{"compound": "individual Cu adatom on Pt(111) at +1.5% (tensile) in-plane biaxial strain", "method": "transition-state theory on r2SCAN+rVV10 with PBEsol's prefactor", "remark": "not checked against measurements; the slab's magnetism may be an artefact", "rate constant k_hop(25 °C) per path, easiest direction [s⁻¹]": 9.3e+08, "rate constant k_hop(100 °C) per path, easiest direction [s⁻¹]": 4.6e+09, "rate constant k_hop(250 °C) per path, easiest direction [s⁻¹]": 2.8e+10, "rate constant k_hop(400 °C) per path, easiest direction [s⁻¹]": 7.7e+10}
{"compound": "Ni monomer on Os(0001)", "method": "transition-state theory on r2SCAN+rVV10", "remark": "this method missed its lab check on barriers", "rate constant k_hop(25 °C) per path, easiest direction [s⁻¹]": 1.8e+06, "rate constant k_hop(100 °C) per path, easiest direction [s⁻¹]": 3.4e+07, "rate constant k_hop(250 °C) per path, easiest direction [s⁻¹]": 9.4e+08, "rate constant k_hop(400 °C) per path, easiest direction [s⁻¹]": 6e+09}
{"compound": "P monomer on Ru(0001)", "method": "transition-state theory on RPBE with r2SCAN+rVV10's prefactor", "remark": "the same calculation in r2SCAN+rVV10 missed its lab check on barriers", "rate constant k_hop(25 °C) per path, easiest direction [s⁻¹]": 200000, "rate constant k_hop(100 °C) per path, easiest direction [s⁻¹]": 6.4e+06, "rate constant k_hop(250 °C) per path, easiest direction [s⁻¹]": 3.3e+08, "rate constant k_hop(400 °C) per path, easiest direction [s⁻¹]": 3e+09}
{"compound": "P monomer on Hf(0001)", "method": "transition-state theory on PBEsol", "remark": "the same calculation in r2SCAN+rVV10 missed its lab check on barriers", "rate constant k_hop(25 °C) per path, easiest direction [s⁻¹]": 7e+10, "rate constant k_hop(100 °C) per path, easiest direction [s⁻¹]": 1.6e+11}